crystal & space group & system & theory & electron affinity χ [eV] \\
\hline
CaIr2O6(10-11) & P-31m, no. 162 & outermost layer O, subsurface O and Ir, from the bulk band edges & HSE06 & 4.9 \\